formula & case & theory & mean length of its Hf–O bonds with the surface prior to the kick [Å] & initial length of the Hf–Br bond to the surface [Å] & Hf–Br distance inside the group before the recoil kick [Å] & group Bader charge q_Bader before recoil [e] & Bader partial charge on the recoil hafnium atom before it is kicked [e] & mean Bader charge ⟨q_Br⟩ of its bonding partners before the recoil [e] \\
\hline
reconstructed m-HfO2(001) (initially bare) with 0.9 per nm² of O→2 Br substitutions & recoil ejection of HfBr from the surface, kick along the outward normal to the group HfBr as a whole with ligands that it shared with its neighbours, which has 4 Hf-O and 1 Hf-Br bonds to the surface and whose Hf lies 1.93 Å below the highest atom, 1.06 nm² cell at 0 K & DFT (r2SCAN) & 2.04 & 3.62 & 2.53 & 1.85 & 2.47 & -0.65 \\